When F_O in a-InGaZnO₄ (cooling rate 3 K/ps) (O site originally coordinated by Zn (1.99 Å) and two In (2.03 and 2.05 Å)) is calculated with DD-PBE0 (remark: a learned potential made the glass; not checked against measurements; one site in one model), the Fermi level, counted upwards from the conduction band minimum, at which the ion takes two electrons and parts into a neutral O vacancy and a distant ion (charge +1) is -0.11 eV.